vacancy-ordered double perovskite caesium hexachloroplumbate(IV), (111) surface, thickness t = 18.8 Å | PET-MAD-S 1.6 (machine-learned potential) | surface energy: 0.1 J/m2
W2Mo in Cmme, (110) surface, 3.8 Å film | PBEsol (remark: doubtful: it includes the strain energy of another functional's geometry) | surface energy: 3.6 J/m2
ilmenite-type LiNbO3 in R-3, (0001) surface, 18.5 Å film | LDA | surface energy: 0.4 J/m2
TaSiC2(11-20) in R3m, No. 160, thickness t = 8.0 Å | MACE-MPA-0 (machine-learned potential) | surface energy: 1.7 J/m2
HfZr2S6(10-10) in P-3m1, No. 164, thickness t = 8.1 Å | PET-MAD-S 1.6 (machine-learned potential) | surface energy: 0.2 J/m2
ordered W0.5Mo0.5Si2(100) in C2/m, No. 12, thickness t = 7.8 Å | PBE (remark: doubtful: it includes the strain energy of another functional's geometry) | surface energy: 2.4 J/m2
layered hexagonal aluminium nitride(0001) in P6_3/mmc, No. 194, thickness t = 6.3 Å | PBEsol | surface energy: 1.0 J/m2
PtCuSn2 in P-3m1, (11-20) surface, 8.2 Å film | PBEsol | surface energy: 1.2 J/m2